{"formula": "the aqueous oxidation of the Si-Si bond of Si(OSiH3)(SiH3)2-SiH3 (a cluster model of silicon under its native oxide) by HO2⁻", "case": "3 further explicit waters, etchant at 1 mol/L, multistep oxidation", "xc": "ωB97M-V/SMD//B3LYP-D4", "remark": "this method missed its lab check; rough, as its top isn't a saddle", "in vacuo electronic energy contribution to the free energy of activation at 25 °C [kJ mol⁻¹]": -37.0, "implicit solvation contribution to the free energy barrier at 25 °C [kJ mol⁻¹]": 9.5, "zero-point energy contribution to the Gibbs free energy of activation at 25 °C [kJ mol⁻¹]": 3.7, "thermal enthalpy term ΔH‡_therm of the Gibbs energy of activation at 25 °C [kJ mol⁻¹]": 5.2, "ΔG‡ − ΔH‡ at 25 °C (entropic term, −TΔS‡) [kJ mol⁻¹]": 40.8}
{"formula": "the gas-phase reaction GeMe(OMe)3 → Ge(OMe)3 + Me", "xc": "PBE0-D3(BJ)", "bond-breaking enthalpy at 298 K [kJ mol⁻¹]": 327.6, "entropy change of the reaction at 298 K and 1 bar [J/(mol K)]": 156}
{"formula": "wurtzite aluminum nitride", "case": "silicon atom occupying a nitrogen lattice site (Si_{N}), charge +1, spin 1, about Cs symmetry, nucleus: Al with 4 N at 1.86 to 1.93 Å, 4.7 Å from the atom with the most spin, mean of 2 alike", "xc": "r2SCAN on HSE06 geometries", "spin density integrated over the atom's Voronoi cell [electrons]": 0.009}
{"formula": "the gas-phase reaction Cu(hfac)(C2H4) → Cu(hfac) + C2H4", "case": "hfac: hexafluoroacetylacetonato", "xc": "ωB97M(2)//PBE0-D3(BJ)", "remark": "this method missed its lab check", "bond-breaking enthalpy at 298 K [kJ mol⁻¹]": 179.3}
{"formula": "gas-phase reaction Si(OCH3)3(CH2CH2CH3) + B(OH)(OSiH3)2 → Si(OCH3)2(CH2CH2CH3)(OB(OSiH3)2) + CH3OH", "case": "second reactant: a molecular model of boron's hydroxyl; surface modeled: silica", "xc": "r2SCAN-D4//ωB97X-D3(BJ)", "remark": "not checked against measurements", "activation enthalpy at 298 K relative to the separated reactants on the singlet surface [kJ mol⁻¹]": 74.3}
{"formula": "the gas-phase reaction Cr(iPr-amd)3 + H2O → Cr(OH)(iPr-amd)2 + HiPr-amd", "case": "iPr-amd: N,N'-diisopropylacetamidinato", "xc": "transition-state theory on ωB97M(2)//PBE0-D3(BJ)", "remark": "not checked against measurements; the saddle lies below the separated products; the barrier from the reactants' complex may be much higher", "log10 of the effective first-order rate constant in s⁻¹ for 100 Pa of coreactant at 200 °C": -6.1, "log10 of the effective first-order rate constant in s⁻¹ for 100 Pa of coreactant at 300 °C": -4.8, "log10 of the effective first-order rate constant in s⁻¹ for 100 Pa of coreactant at 400 °C": -3.8}
{"formula": "P21/c Hf0.5Zr0.5O2 co-doped with 3.12% La and 3.12% Y on the cation sublattice, charge-compensated by vacancies on 1.56% of O sites", "case": "σ = 0, single SQS configuration, Hf15Zr15LaYO63", "xc": "LDA", "remark": "not checked against measurements", "pseudocubic lattice parameter, shortest axis [Å]": 5.088, "second-longest pseudocubic lattice parameter [Å]": 5.183, "longest pseudocubic lattice parameter [Å]": 5.246}
{"formula": "amorphous indium gallium zinc oxide with an atomic ratio of In:Ga:Zn = 3:1:1", "case": "In atom (bonded to 5 O at 2.07 to 2.51 Å), pristine, quenched model 3", "xc": "HSE06 on r2SCAN geometries", "remark": "such values missed their lab check, which had only other elements; a learned potential made the glass", "C_Q (e²qQ/h) of ¹¹⁵In [MHz]": 231}
{"formula": "amorphous HfO2 with 6.7 OH per nm²", "case": "surface Hf atom (bonded to 6 O, and to N of the adsorbate; 1.4 Å below the adsorbate-free surface's top heavy atom) beside intact adsorbed Zr(NMe2)4, coverage 0.84 per nm²", "xc": "r2SCAN ΔSCF on r2SCAN+rVV10 geometries", "remark": "its lab check passed, but had no case like this; one small patch, and a learned potential made the glass; at best metastable, as a reacted form is lower; a bond of the surface opens; less sure for a transition metal in a compound", "Hf 4f7/2 core-level shift with respect to the substrate line [eV]": 0.55, "initial-state component of the Hf 4f7/2 binding energy shift with respect to the substrate line [eV]": 0.43, "relaxation contribution to the Hf 4f7/2 chemical shift with respect to the substrate peak [eV]": 0.12}
{"formula": "reaction Ti(cyclo[CCHCHCHCH])(CH3)2(Cp)* → Ti(CH3)2(Cp)* + cyclo[CCHCHCHCH]* on Al-terminated Al3Ti(110)", "xc": "r2SCAN+rVV10//rev-vdW-DF2", "remark": "this method puts whole depositions too far uphill; may include the slab's own magnetism", "reaction energy relative to isolated adsorbed species, without coadsorbate interactions [eV]": -0.02}
{"formula": "amorphous indium gallium zinc oxide with an atomic ratio of In:Ga:Zn = 5:1:6", "case": "O atom (bonded to 2 In and 2 Zn at 1.94 to 2.42 Å), pristine, quenched model 3", "xc": "HSE06 on r2SCAN geometries", "remark": "such values missed their lab check; a learned potential made the glass", "¹⁷O C_Q [MHz]": -3.02}
{"formula": "wurtzite zinc oxide", "case": "vacancy–vacancy defect pair (V_{O}–V_{O}), N↑ − N↓ equivalent to 1 μB at q = +1 and 0 μB at q = 0", "xc": "r2SCAN", "remark": "one charge is never the lowest (negative U); the pair isn't bound at some charges", "offset ΔQ of the potential energy curve minima for charge states +1 and 0 [amu^½ Å]": 5.28, "largest single-atom relaxation between charge states +1 and 0 [Å]": 0.31}
{"formula": "polar Pca2₁ phase of ZrO2 with 12.5 cat.% Y and 12.5 cat.% Nb", "case": "no applied stress, random alloy modelled by one Zr24Y4Nb4O64 SQS, single-domain, axis convention: 1 the longest axis, 3 parallel to P on the fluorite-referenced branch", "xc": "LDA", "remark": "not checked against measurements", "piezoelectric coefficient e33 [C m⁻²]": -2.01, "piezoelectric coefficient e31 [C m⁻²]": -1.50, "piezoelectric coefficient e32 [C m⁻²]": -1.79, "piezoelectric coefficient e15 [C m⁻²]": -0.21, "piezoelectric coefficient e24 [C m⁻²]": 0.87}
{"formula": "W3CoB3", "sg": "Cmcm, no. 63", "case": "r2SCAN-optimized geometry with lattice parameters a < b < c", "xc": "PBEsol", "vF (Fermi-surface average) [×10⁵ m/s]": 3.46}
{"formula": "otherwise H-covered 4H-SiC(000-1) with bilayer steps", "case": "reaction N2(g) → N2* (addition to dangling bonds; one N atom bonds to each site) at an atom of a step's edge and a top atom bonded to it (bare Si and bare C), 2.62 nm² cell", "xc": "transition-state theory on RPBE//r2SCAN+rVV10", "remark": "r2SCAN+rVV10 missed its lab check on barriers", "lg(r/s⁻¹) per free surface site, gas → TS, 1 Torr, 1100 °C": -3.5, "lg(r/s⁻¹) per free surface site, gas → TS, 1 Torr, 1350 °C": -2.6, "lg(r/s⁻¹) per free surface site, gas → TS, 1 Torr, 1600 °C": -1.9}
{"formula": "2×1-reconstructed clean Si(001) surface at −1.5% biaxial in-plane strain", "case": "reaction Ga (second layer) + Si (top layer) → Ga (top layer) + Si (second layer) (direct exchange between the top two layers; the two bonded atoms swap places directly, with no adatom or vacancy to help), slab model with a 2.29 nm² lateral cell", "xc": "transition-state theory on RPBE//r2SCAN+rVV10", "remark": "not checked against measurements; its electronic state is in doubt", "lg(k/s⁻¹), intermediate → TS, at 400 °C": 7.4, "lg(k/s⁻¹), intermediate → TS, at 600 °C": 8.7, "lg(k/s⁻¹), intermediate → TS, at 800 °C": 9.6, "lg(k/s⁻¹), intermediate → TS, at 1000 °C": 10.2}
{"formula": "rutile tin dioxide", "case": "platinum interstitial defect (Pt_{i}), under the most favourable growth conditions for the dopant, Δμ_Pt = 0 eV relative to the elemental phase", "xc": "r2SCAN with HSE06 band edges", "remark": "a lower state may be missing; an unsure finite-size correction; not checked against measurements", "formation energy at the VBM for charge state +4 [eV]": -2.73, "formation energy at the VBM for charge state +3 [eV]": -1.22}
{"formula": "an extra Ir atom in amorphous W64B20N16", "case": "relaxed from the largest voids, mean over sites", "xc": "r2SCAN", "remark": "this method missed its lab check; a learned potential made the glass; other atoms move most in some hops; single hops understate the barrier to diffusion", "migration barrier of the lowest-energy single hop, relative to its starting site [eV]": 2.10, "solution energy at the transition state of the lowest-barrier hop (bulk Ir reference) [eV]": 2.24}
{"formula": "H solute atom in the Σ7 (321)/[-111] symmetric tilt GB in face-centred cubic Rh", "case": "Γ = 1/0.81 atoms/nm²", "xc": "RPBE", "remark": "only its sign in r2SCAN was checked against measurements", "change in Griffith work of interfacial separation per solute atom (Rice-Wang, negative if embrittling), solute at the energetically preferred site on either fracture surface [eV]": -0.61}
{"formula": "formation of SiH3SiH2SiH2* and HF* from Si3H8* and F* on the Si-terminated (011) facet of IrSi (unit cell with b < a < c)", "xc": "RPBE//rev-vdW-DF2", "remark": "not checked against measurements; an adsorbate has partly split", "reaction energy relative to isolated adsorbed species, without coadsorbate interactions [eV]": -0.29}
{"formula": "amorphous Si3N4 with 4.3 NH2 and 4.3 NH per nm²", "case": "inhibitor layer of octylphosphonic acid (bound by OctPO3H2 + NH2* → PC8H18O3* + NH3), 1.16 nm² cell", "xc": "r2SCAN+rVV10", "remark": "this method missed its lab check on layers' densities and losses; one patch of a glass that a learned potential made; the slab has a lower form", "reaction energy per additional molecule on increasing the coverage from 0 to 0.9 nm⁻² [eV]": -1.85, "reaction energy per additional molecule on increasing the coverage from 0.9 to 1.7 nm⁻² [eV]": -2.33, "reaction energy per additional molecule on increasing the coverage from 1.7 to 2.6 nm⁻² [eV]": -1.66, "reaction energy per additional molecule on increasing the coverage from 2.6 to 3.4 nm⁻² [eV]": -1.05, "reaction energy per additional molecule on increasing the coverage from 3.4 to 4.3 nm⁻² [eV]": -1.69}
{"formula": "perovskite SrTiO3 with 2 Er for Ti and 1 O vacancy in 4 formula units", "case": "lowest arrangement found, stress-free, space group Pm", "xc": "r2SCAN+rVV10", "remark": "not checked against measurements; 4f levels left out", "fractional contribution of oxygen to the valence band edge": 0.71, "fractional contribution of erbium to the valence band edge": 0.28, "titanium character of the conduction-band-edge states": 0.56, "oxygen character of the conduction-band-edge states": 0.24, "strontium character of the conduction-band-edge states": 0.17}
{"formula": "M-phase (P21/c) ZrO2 (111) film with 2 layers of metal ions and vacuum on both sides", "case": "H2O coverage of 4 per 49 Å² on each side", "xc": "r2SCAN+rVV10", "remark": "not checked against measurements", "layer-resolved ECoN averaged over both slab faces, cation layer 1 from the surface": 6.6}
{"formula": "InGaZnO4 (amorphous)", "case": "reaction Ga-O + H2 → Ga-H + H-O of one molecule with one Ga-O bond, at one 2.11 Å bond picked as typical, with the attacked Ga bonded to 5 O, and the leaving O to 1 Zn, 2 In and 1 Ga at angles of 98°, 110° and 139° to the bond", "xc": "r2SCAN+rVV10", "remark": "not checked against measurements; a learned potential made the glass; the search is unsure in glasses with a metal", "energy of the unreacted molecule adjacent to the bond vs. the isolated molecule and guest-free glass [eV]": 0.33}